{"formula": "bare Ru(0001)", "case": "reaction Ta(NtBu)(NMe2)3 → C10H26N4Ta* + H* (by C-H scission; Ta(NtBu)(NMe2)3 = (tert-butylimido)tris(dimethylamido)tantalum) at a full inhibitor layer of (dimethylamino)trimethylsilane (bound by SiMe3(NMe2) → SiC5H14N* + ½ H2; 1.9 per nm²), 1.57 nm² cell", "xc": "r2SCAN+rVV10", "remark": "not checked against measurements; the inhibitors move aside, over an unknown barrier", "energy change of reaction from isolated reactants to adsorbed products [eV]": 0.05}
{"formula": "decomposition of adsorbed Mo(HF)(NH) to adsorbed Mo(NH) and HF over the Mo/N-terminated (001) surface of β-Mo2N", "xc": "rev-vdW-DF2", "remark": "this method puts whole depositions too far uphill; the program warned about an electronic state", "reaction energy for separately adsorbed reactants and products [eV]": 0.22}
{"formula": "Si(100)-(2×1), with one Cl on each dimer atom", "case": "reaction SiCl4 → SiCl3* + Cl* (opening one of the surface's Si-Si bonds), 1.18 nm² cell", "xc": "r2SCAN+rVV10", "remark": "not checked against measurements", "energy of the adsorbed products relative to the separated reactants, with surface annealing [eV]": 1.89}
{"formula": "bare Cu(111)", "case": "reaction HfCp2Me2 → Hf(C5H5)2Me* + Me* (HfCp2Me2 = bis(cyclopentadienyl)dimethylhafnium), 0.88 nm² cell", "xc": "optB88-vdW//r2SCAN+rVV10", "remark": "not checked against measurements", "energy change of reaction from isolated reactants to adsorbed products [eV]": -0.58}
{"formula": "wurtzite CoO(0001) with 5.7 bridging OH per nm² (a model of native cobalt oxide)", "case": "reaction C5H7O2* + H2 → Hacac + H* at a full inhibitor layer of acetylacetone (enol) (bound by Hacac + OH* → C5H7O2* + H2O; 2.8 per nm²), supercell area of 1.40 nm²", "xc": "optB88-vdW//r2SCAN+rVV10", "remark": "r2SCAN+rVV10 missed its lab check on layers' densities and losses; this method nearly closes the oxide's gap", "energy change of reaction from isolated reactants to adsorbed products [eV]": 0.95, "reaction energy between isolated reactants and isolated products [eV]": 1.77, "overall reaction energy, separated reactants to separated products (annealed surface) [eV]": 1.51, "desorption energy of the gaseous by-product [eV]": 0.82}
{"formula": "the reaction MoO(acac)2* → MoO(acac)* + acac* on Mo(321)", "case": "acac: acetylacetonate", "xc": "rev-vdW-DF2", "remark": "this method puts whole depositions too far uphill", "reaction energy for separately adsorbed reactants and products [eV]": -1.36}
{"formula": "the reaction N2H4* → 2 NH2* on Rh(111) precovered with 1.3 acac per nm²", "case": "1.57 nm² cell, acac: acetylacetonate", "xc": "RPBE//rev-vdW-DF2", "remark": "not checked against measurements", "reaction energy for separately adsorbed reactants and products [eV]": -1.04}
{"formula": "amorphous HfO2 with 6.7 OH per nm²", "case": "reaction O-H* + MoO2Br2 → O-MoOBr2(OH)*, 1.19 nm² cell", "xc": "ωB97M-V//r2SCAN+rVV10", "remark": "not checked against measurements; one patch of a glass that a learned potential made", "energy change of reaction from isolated reactants to adsorbed products [eV]": -1.61}
{"formula": "surface reaction CH2CNCH(ads) + O(ads) → CH2CNC(ads) + OH(ads) on Ir(111)", "xc": "optB88-vdW//rev-vdW-DF2", "remark": "not checked against measurements", "reaction energy for separately adsorbed reactants and products [eV]": 0.52}
{"formula": "reaction Ti(CH3CH(CH3)O)4(NH3)* → Ti(CH3CH(CH3)OH)(CH3CH(CH3)O)3(NH2)* on N/Ti-terminated TiN(100)", "xc": "r2SCAN+rVV10//rev-vdW-DF2", "remark": "this method puts whole depositions too far uphill", "reaction energy for separately adsorbed reactants and products [eV]": 0.68}
{"formula": "dried amorphous SiO2, with strained, exposed Si and 1.4 free OH per nm²", "case": "reaction SiH3Me → SiCH5* + H* (SiH3Me = methylsilane), 1.45 nm² cell", "xc": "ωB97M-V//r2SCAN+rVV10", "remark": "not checked against measurements; one patch of a glass that a learned potential made; the slab has a lower form", "energy change of reaction from isolated reactants to adsorbed products [eV]": -1.59}
{"formula": "the reaction Ta(NH)F2* → TaNF2* + H* on N-terminated ε-TaN(10-11)", "xc": "r2SCAN+rVV10//rev-vdW-DF2", "remark": "this method puts whole depositions too far uphill", "reaction energy for separately adsorbed reactants and products [eV]": -0.85}